Calculated properties

We ran DFT-r2SCAN on a rhodium atom occupying a lithium lattice site in ferroelectric LN in No. 161 and found that its distance from the Rh atom to its nearest neighbour, O (charge +2) is 2.04 Å, its displacement of the Rh atom from the lattice site (charge +2) is 0.22 Å, its distance from the Rh atom to its nearest neighbour, O (charge 0) is 2.20 Å, its displacement of the Rh atom from the lattice site (charge 0) is 0.25 Å, its distance from the Rh atom to its nearest neighbour, O (charge -2) is 2.01 Å and its displacement of the Rh atom from the lattice site (charge -2) is 0.97 Å.
We ran RPBE on the complex formed by a magnesium atom occupying a boron lattice site and a nitrogen-on-boron antisite defect in h-boron nitride in No. 194 (in the +2 charge state, C1 point group, lattice fixed at experiment) and found that its bond length N-N (the shortest at the defect) is 1.284 Å.
We ran LAK on r2SCAN geometries on an O atom (bonded to 2 In and 2 Zn at 1.89 to 2.21 Å) in non-crystalline In-Zn oxide of metal composition In:Zn = 2:1 (defect-free, melt-quenched sample 6) (remark: such values missed their lab check; a learned potential made the glass) and found that its quadrupole coupling C_Q of ¹⁷O is 2.35 MHz.
We ran r2SCAN ΔSCF on r2SCAN+rVV10 geometries on a surface O atom (bonded to 3 Mo, and to Si of the adsorbate; 0.2 Å above the adsorbate-free surface's top heavy atom) beside the adsorbed product of the step SiH3(NiPr2) → SiH3* + NiPr2* on Mo(110), with half a layer of O in threefold hollows (2×1) (coverage 0.89 per nm²) (remark: its lab check passed, but had no case like this; the product may have lower forms) and found that its core-level O 1s binding energy (from the Fermi level, calibrated to one measured line) is 531.70 eV.
When a regular aluminum–oxygen bond near the interface of Al2O3 on In-terminated InP(001) (1.3 Å into the amorphous Al2O3 from interface 1, the upper cation-terminated (001) face of InP against Al2O3, total charge 0, reaction: among the atoms of Al-O + HF, a step that breaks In-O, O-Al, Al-F, Al-O and O-H and forms In-F, In-O, O-H and Al-F) is calculated with DFT-r2SCAN (remark: one path at one site in one model; a more direct path may be much lower; an end point may not be fully relaxed; more than one step, with one saddle converged; the path dips below its start; the products have a lower arrangement; only H's modes are counted, with one too many at the saddle; not checked against measurements), the zero-point correction to the forward barrier (with hydrogen) is -0.004 eV, the zero-point correction to the forward barrier (with deuterium) is -0.003 eV, the zero-point correction to the reverse barrier (with hydrogen) is -0.006 eV, the zero-point correction to the reverse barrier (with deuterium) is -0.004 eV, the zero-point correction to the reaction energy (with hydrogen) is 0.002 eV and the zero-point correction to the reaction energy (with deuterium) is 0.001 eV.
We ran HSE06 on r2SCAN geometries on a Ga atom (bonded to 4 O; to 5 O without the defect; 2.22 Å from the defect) at an O vacancy (charge +2; the missing O was bonded to 3 Ga; nearest metals Ga at 2.2 Å, Ga at 2.6 Å, Ga at 2.9 Å, Ga at 3.1 Å and Ga at 3.1 Å) in non-crystalline In-Ga oxide of metal composition In:Ga = 1:5 (remark: such values missed their lab check; a learned potential made the glass) and found that its quadrupole coupling C_Q of ⁷¹Ga is -16.2 MHz.
When the product complex of the gas-phase ligand exchange Ti(CH3CH(CH3)O)4 + Al(CH3)3 → Ti(CH3CH(CH3)O)3(CH3) + Al(CH3CH(CH3)O)(CH3)2 (spin multiplicity 1) is calculated with PW6B95-D3(BJ)//ωB97X-D3(BJ) (remark: not checked against measurements), the enthalpy at 298 K relative to the separated reactants is -172.6 kJ/mol.
When an In atom (bonded to 5 O; to 4 O without the defect; 2.73 Å from the defect) at interstitial H (charge +1; as a hydroxyl; nearest metals Ga at 2.4 Å, Zn at 2.6 Å, In at 2.7 Å, Ga at 3.2 Å and Zn at 3.3 Å) in reduced-density amorphous InGaZnO4 (ρ = 4.75 g cm⁻³) is calculated with LAK on r2SCAN geometries (remark: such values missed their lab check, which had only other elements; a learned potential made the glass; includes a lasting rearrangement of the glass), the quadrupole coupling C_Q of ¹¹⁵In is -312 MHz.
When the complex formed by a lanthanum atom occupying a zirconium lattice site and a tungsten atom occupying a hafnium lattice site in hafnium zirconate in No. 7 (polar orthorhombic phase, Hf and Zr in alternate (001) planes, charge -3, spin 1, about C1 symmetry, nucleus: O with 1 Hf at 2.06 Å, 1 W at 2.11 Å, 1 Zr at 2.12 Å and 1 La at 2.65 Å, 2.11 Å from the atom with the most spin) is calculated with r2SCAN on HSE06 geometries (remark: in a test radical the isotropic part was over 25% off the all-electron value), the isotropic ¹⁷O hyperfine coupling a is -2.56 MHz and the axial ¹⁷O hyperfine coupling b (A∥ = a + 2b) is 2.46 MHz.
We ran rev-vdW-DF2//r2SCAN+rVV10 on the reaction Ti(NMe2)3* → Ti(NMe2)2* + NMe2* (further dissociation; following Ti(NMe2)4 → Ti(NMe2)3* + NMe2*; the grafted Ti is bonded to three O of the surface) on bare anatase TiO2(101) (1.16 nm² cell) (remark: not checked against measurements) and found that its activation barrier is 1.39 eV and its reverse barrier is 0.33 eV.
We ran r2SCAN+rVV10 on a freestanding AlN thin film with (0001) orientation and 7 cation layers derived from the wurtzite structure (P63mc) (2×2 cell (33 Å²), OH⁻ on the +P face and H⁺ on the −P face, 3 each, 1 Ga-for-Al substitution(s) in the outermost cation layer at the +P surface) (remark: not checked against measurements) and found that its mean change on doping in the bond vectors of cation layer 1 (counted from the polarization's positive face) is 0.07 Å, its mean change on doping in the bond vectors of cation layer 2 (counted from the polarization's positive face) is 0.03 Å, its mean change on doping in the bond vectors of cation layer 3 (counted from the polarization's positive face) is 0.01 Å, its mean change on doping in the bond vectors of cation layer 4 (counted from the polarization's positive face) is 0.00 Å, its mean change on doping in the bond vectors of cation layer 5 (counted from the polarization's positive face) is 0.00 Å and its mean change on doping in the bond vectors of cation layer 6 (counted from the polarization's positive face) is 0.00 Å.
We ran rev-vdW-DF2//r2SCAN+rVV10 on the etch step (*Ge)(*GeH)GeBr2 + Br(g) → (*Ge)GeBr3 + *GeH• (Br• breaking the Ge-Ge chain bond; once the site has reacted with 1 HBr) on Ge(110):H with one H per top Ge (1.36 nm² supercell) (remark: not checked against measurements; other bonds change too; without the halogen atom's spin-orbit coupling) and found that its reaction energy (from the separated reactants to the product) is -2.01 eV.
When one triplet O2 molecule in ZrO2 in the amorphous state (min.-energy site, 1 cell, d(center–nearest atom) = 2.26 Å in pristine glass, min. contact d(O···O) = 2.31 Å) is calculated with r2SCAN on r2SCAN+rVV10 geometries (remark: not checked against measurements; a learned potential made the glass; the search can miss sites where the gas takes an electron or reacts), the solution energy (from the free gas, negative if bound) is 0.97 eV.
When a Zn atom (bonded to 4 O at 1.95 to 2.05 Å) (the 2nd highest in coupling of 3 such) in non-crystalline In–Ga–Zn oxide with [In]:[Ga]:[Zn] = 1:1:4 (defect-free, melt-quenched sample 5) is calculated with LAK on r2SCAN geometries (remark: such values missed their lab check; a learned potential made the glass; the sign means little, as η is near 1), the quadrupole coupling C_Q of ⁶⁷Zn is 14.7 MHz.
When an extra N atom in amorphous W64B20N16 (mean over cells, at the highest saddle of the easiest endless path) is calculated with DFT-r2SCAN (remark: a learned potential made the glass), the distance from N to the nearest host atom is 1.62 Å and the coordination number of N is 3.7.
When the reaction Si-C + CH3OH → Si-OCH3 + H-C of one molecule with one Si-C bond in amorphous silicon oxycarbide with 9% C and no H (modelled as Si42C10O64) (at one 1.92 Å bond picked as typical, with the attacked Si bonded to 2 O and 2 C, and the leaving C to 4 Si at angles of 100°, 110° and 113° to the bond) is calculated with rev-vdW-DF2 on r2SCAN+rVV10 geometries (remark: the same calculation in r2SCAN+rVV10 missed its lab check on reaction energies; the glass is a bond-switching model), the reaction energy (from the free gas and the empty glass, negative if favourable) is 1.84 eV.